When C6H6O4 (P21) (at 4 GPa) is calculated with r2SCAN+D3(BJ), the longest distance from H to its first shell of neighbours is 1.090 Å and the change in volume is -15.44 %.
We ran SevenNet-l3i5 (machine-learned potential) on VTaNbN3 (P3m1) (at 6 GPa) and found that its volume is 10 Å³/atom.
When YLuH2O2S2 (Pm) is calculated with SCAN, the hole mass (harmonic mean over directions) is 1.001 m_e and the median energy of the optical transitions is 7.260 eV.
When Rh2Pd3Pt3 (C222) is calculated with GGA-PBEsol, the volume is 14 Å³/atom.
When HfTiCo2B6 (C2/m) is calculated with r²SCAN, the lattice constant a is 17.60 Å, the lattice constant b is 3.218 Å, the lattice constant c is 6.103 Å, the density is 7.864 g/cm³, the mean distance to the nearest neighbour is 1.931 Å and the β of the conventional cell is 90.01 °.
We ran r²SCAN on Ag2CuIn (P3m1) and found that its mean Fermi velocity is 11.18 10⁵ m/s.
When CaGaSn4 (Immm) is calculated with r²SCAN, the formation energy is -0.2 eV/atom.
When NaAg2AlCl6 (Fm-3m) is calculated with GGA-PBEsol, the formation energy is -0.9 eV/atom.
When RbAuC2 (P4/mmm) is calculated with DFT-LDA, the shear modulus (Hill average) is 19.13 GPa, the Young's modulus (Hill average) is 49.89 GPa, the elastic constant C11 is 29.66 GPa, the elastic constant C12 is 20.10 GPa and the elastic constant C13 is 0.98 GPa.
We ran r²SCAN on CuIn2Bi (R3m) and found that its density of states within about 0.2 eV of the Fermi level is 0.419 states/eV per atom and its mean Fermi velocity is 9.321 10⁵ m/s.
When Hf4Fe3Zn (P4/mmm) is calculated with DFT-LDA (remark: doubtful), the density of states within about 0.2 eV of the Fermi level is 0.605 states/eV per atom.
We ran GGA-PBEsol on La3Cu (Pnma) (+1.5% biaxial strain in the (001) plane) and found that its density of states within about 0.4 eV of the Fermi level is 1.330 states/eV per atom, its energy relative to the unstrained cell is 2.296 meV/atom and its mean in-plane stress, positive in tension is 0.861 GPa.
We ran GGA-PBEsol on Li2CdPbO4 (Imma) (Imma order with 62% unlike pairs) and found that its volume is 11 Å³/atom.
We ran r2SCANh on YScH2ClI3 (P3m1) and found that its computed smallest direct gap is 3.081 eV.
We ran r²SCAN on CsK5P2 (P3m1) and found that its shear modulus (Hill average) is 6.10 GPa, its Young's modulus (Hill average) is 16.12 GPa, its elastic constant C11 is 25.01 GPa, its elastic constant C12 is 14.10 GPa and its elastic constant C13 is 7.16 GPa.
When Ca4SbBr5 (C2/m) (+3% uniaxial strain along [010]) is calculated with GGA-PBEsol, the hole mass (harmonic mean over directions) is 0.553 m_e, the energy relative to the unstrained cell is 3.425 meV/atom and the uniaxial stress, positive in tension is 1.125 GPa.
When Cr3FeS4 (I-42m) (on the lattice of Cu3FeS4) is calculated with HISS, the largest spin moment on one atom is 3.430 μB.
We ran GGA-PBEsol on Ti3VC2P2 (P-3m1) (+3.6% uniaxial strain along [0001]) and found that its computed band gap is 0.0 eV.
When CoPt4 (I4/mmm) (-0.8% biaxial strain in the (001) plane) is calculated with GGA-PBEsol, the magnetic moment is 0.6 μB/atom.
We ran GGA-PBEsol on Ca3CrN3 (Cmcm) and found that its computed band gap is 0.0 eV.
When Sc5Co4Pd (P4/mmm) is calculated with GGA-PBEsol, the density of states within about 0.2 eV of the Fermi level is 0.529 states/eV per atom.
When Cd4ZnSe5 (I-4) (-3.6% biaxial strain in the (001) plane, other dimensions held) is calculated with SCAN0, the computed smallest direct gap is 2.593 eV.
When Fe7InN2 (P4/mmm) is calculated with PBEsol+DMFT, the largest lasting moment of a d shell in the paramagnet is 2.560 μB and the largest instantaneous moment of a d shell is 2.798 μB.
We ran r²SCAN on La2TaNbO8 (P2) (+0.75% shear strain between [100] and [010]) and found that its electron effective mass is 2.44 m_e.